Task: estimate the r2SCAN+rVV10 result for Cu₃VTe₂Se₂(110) surface (Cmm2, #35) (against: TiO2).
Answer: E_vac − E_VBM (semilocal DFT) 4.33 eV and electron affinity χ from a semilocal functional 3.65 eV

Task: estimate the r2SCAN+rVV10 result for Ge₉Se₁₆F₄(001) surface (I-4, #82).
Answer: E_vac − E_VBM (semilocal DFT) 7.43 eV and electron affinity χ from a semilocal functional 5.46 eV

Q: What does r2SCAN meta-GGA give for Y₂MgGeO₆(102) surface (P2₁/c, #14)?
A: The E_vac − E_VBM (semilocal DFT) is 7.14 eV and the electron affinity χ from a semilocal functional is 1.43 eV.

Task: estimate the r2SCAN+U+rVV10 result for MnMoO₄(0001) surface (R-3, #148).
Answer: E_vac − E_VBM (semilocal DFT) 7.80 eV and electron affinity χ from a semilocal functional 5.19 eV

Task: estimate the r2SCAN+rVV10 result for the (110) surface of Cs2MgGeSe4 (I-42m).
Answer: E_vac − E_VBM (semilocal DFT) 3.30 eV and electron affinity χ from a semilocal functional 0.90 eV

Task: estimate the r2SCAN+U+rVV10 result for the (010) surface of MgMo3F20 (P21/c).
Answer: E_vac − E_VBM (semilocal DFT) 9.22 eV and electron affinity χ from a semilocal functional 6.69 eV

Task: estimate the r2SCAN+rVV10 result for Ga₁₆TeO₂₄F₆(0001) surface (P-3, #147).
Answer: E_vac − E_VBM (semilocal DFT) 9.35 eV and electron affinity χ from a semilocal functional 6.60 eV

Task: estimate the r2SCAN meta-GGA result for the (211) surface of Ca2Ta2O7 (Fd-3m) (against: GaAs) (remark: a learned potential puts a cut that couldn't be used 0.17 J/m² lower).
Answer: E_vac − E_VBM (semilocal DFT) 5.09 eV and electron affinity χ from a semilocal functional 2.32 eV